DFT results

Na3Cd2In9 (100) surface in #71
functional: r²SCAN+rVV10
vacuum work function: 3.87 eV